DFT results

When Zr3PdNi3P4 in Pm is calculated with PBEsol, the calculated band gap is 0.00 eV.

When Ba4Zn6TlInSn8 in I-42m is calculated with r²SCAN, the volume is 27.1 Å³/atom.

When Cu₂NbVO₆ in R3 (-4.5% uniaxial strain along [0001]) is calculated with r2SCAN0, the calculated band gap is 2.33 eV.

When BaPb₃S₄ in Cmmm is calculated with r²SCAN, the calculated smallest direct gap is 1.205 eV.

When Y5PAs4 in Immm (+2.4% biaxial strain in the (001) plane) is calculated with PET-OMat-S (machine-learned potential), the energy relative to the unstrained cell is 12.81 meV/atom and the mean in-plane stress, positive in tension is 3.407 GPa.

When Gd₃TiO in P-4m2 is calculated with MACE-MPA-0 (machine-learned potential), the bulk modulus is 71 GPa.

We ran PBEsol on Mg3CuTi4N8 in P1 (remark: doubtful: it relaxed to a cell whose proportions differ from the given one's by over 8%) and found that its volume is 11.2 Å³/atom.

We ran SevenNet-l3i5 (machine-learned potential) on Ba2Cu2Cd2Te5 in P1 (P1 order with 59% unlike pairs) and found that its formation energy is -0.78 eV/atom.

When SrZn₂Te₃ in P-3m1 is calculated with PBEsol, the elastic constant C33 is 90.50 GPa, the elastic constant C44 is 24.21 GPa, the Poisson's ratio (Hill average) is 0.322, the longitudinal speed of sound in a polycrystal is 3.558 km/s, the transverse speed of sound in a polycrystal is 1.823 km/s and the elastic Debye temperature is 203.1 K.

We ran optPBE-vdW on GdCoAl2 in Cmmm (remark: doubtful: it includes the strain energy of another functional's geometry) and found that its formation energy is -0.49 eV/atom.

When Sb₄TeSe₃Br₄ in P3m1 is calculated with PET-OMAD-S+D3(BJ) (machine-learned potential), the formation energy is -0.50 eV/atom.

We ran PBEsol on ZrTaFe₂Ir₂Ga₂ in P-4m2 and found that its magnetic moment is 0.13 μB/atom.

When zircon-type YbAsO₄ (+3% uniaxial strain along [001]) is calculated with HSE12 (remark: 4f levels left out), the calculated smallest direct gap is 6.373 eV.

We ran PBEsol on Ta₅WCo₄ in P4/mmm and found that its bulk modulus is 246 GPa.

We ran HSE06@PBE on Rb₃Cl₂Br in P-3m1 (on the lattice of K3Cl2Br) and found that its calculated band gap is 6.13 eV.

We ran PBEsol on Al₄SbSe₃ in I4/mmm (remark: without LO-TO splitting) and found that its highest zone-center phonon is 291 cm-1.

We ran PBEsol on PbZrO₃ in I4/m (at 5 GPa) and found that its calculated smallest direct gap is 1.764 eV.

We ran MACE-MPA-0 (machine-learned potential) on SrSnTeO₆ in P312 and found that its lowest optical phonon at the zone centre (negative if imaginary) is 111.0 cm⁻¹.

When MoPd₃ in P6₃/mmc is calculated with PET-OMat-S (machine-learned potential) (remark: without LO-TO splitting), the highest zone-center phonon is 214 cm-1.

When Al4BP5 in R3m is calculated with optB88-vdW, the electron effective mass is 0.22 m_e.

We ran r²SCAN on CrCu₄ in P-1 (remark: not the ground state) and found that its magnetic moment is 0.00 μB/atom.

When ordered SnSe₀.₅Te₀.₅ in Cm is calculated with r2SCAN+rVV10, the volume is 30.0 Å³/atom.

When C17H15NO4 in P1 is calculated with HSE06+D3(BJ), the electron effective mass is 4.02 m_e.

When Ca₂MnBiO₆ in C2/m is calculated with MACE-MPA-0 (machine-learned potential), the volume is 13.1 Å³/atom.

When Mn₂Ga₃ in P4/m (spins ferromagnetic) is calculated with r²SCAN (remark: doubtful), the formation energy is -0.16 eV/atom.

When NiGeO₂ in P1 (at 4 GPa) is calculated with HSE06, the calculated smallest direct gap is 0.730 eV.

We ran HSE06 on La₃Pd₄Ga₄ in Immm (on the lattice of La3Pd4Si4) and found that its density of states within about 0.4 eV of the Fermi level is 0.597 states/eV per atom.

We ran rev-vdW-DF2 on TaZr₂Se₄Te₂ in P3m1 and found that its formation energy is -0.91 eV/atom.

We ran PBEsol on ordered CuS₀.₅Te₀.₅ in R3m (at 1.5 GPa) and found that its calculated band gap is 0.00 eV.

We ran HSE06+D3(BJ) on SbAs₅S₃Se₆ in Cm (+3% uniaxial strain along [100]) and found that its calculated smallest direct gap is 1.074 eV.

When CaTaO₃ in I4/mcm is calculated with LDA, the calculated band gap is 0.00 eV.

We ran r²SCAN on YMn₃Ga₉ in C2/m (remark: doubtful) and found that its formation energy is -0.23 eV/atom.